C (Fd-3m), Hf on C's site at the intrinsic stacking fault on (111), charge 0 by HSE06 on r2SCAN geometries (VASP) (remark: not checked against measurements) → E_seg at the site nearest the fault plane, negative for binding -1.023 eV